monoclinic Sc₄InGaN₆ (scandium indium gallium nitride) (space group C2/m), neutral scandium vacancy (V_Sc) (site 2 of 2), 24-site supercell / PBE / average nearest-neighbor outward relaxation at the defect site 0.112 Å / maximum atomic displacement in the host lattice 0.143 Å